Simulation summary

* Mg3ZnO4 in Imm2, (100) surface, 8.7 Å film: SevenNet-l3i5 (machine-learned potential) surface energy 1.10 J/m2